hcp Fe, +3.6% [11-20]/[1-100] shear strain | mBEEF | calculated E_g: 0.00 eV; vs measured: unstrained Fe (phase not stated): band gap 0 eV (a metal, no gap)
Ge1 Mn1 Zr1 (space group P-62m), ferromagnetic alignment | r2SCAN meta-GGA | calculated E_g: 0.00 eV